Calculated properties

Q: What does r²SCAN+rVV10 give for an unsupported 8-cation-layer HfO2 (201) slab cleaved from the antipolar Pbca phase (indices in the a, b, c = 10.0, 5.2, 5.0 Å setting, adsorbate-free) (remark: this method missed its lab check)?
A: The interlayer relaxation between cation layers 1 and 2 relative to the bulk (numbered from the surface, averaged over both faces) is -5.3 %, the interlayer relaxation between cation layers 2 and 3 relative to the bulk (numbered from the surface, averaged over both faces) is -0.5 %, the interlayer relaxation between cation layers 3 and 4 relative to the bulk (numbered from the surface, averaged over both faces) is 0.4 % and the interlayer relaxation between cation layers 4 and 5 relative to the bulk (numbered from the surface, averaged over both faces) is -1.3 %.

Q: What does r²SCAN+rVV10 give for a free-standing (010) film of 4 cation layers cut from polar orthorhombic (Pca21) Hf0.5Zr0.5O2 (polar axis c, Hf and Zr in alternate planes, bare) (remark: this method missed its lab check)?
A: The interlayer relaxation between cation layers 1 and 2 relative to the bulk (numbered from the surface, averaged over both faces) is -3.7 % and the interlayer relaxation between cation layers 2 and 3 relative to the bulk (numbered from the surface, averaged over both faces) is 0.5 %.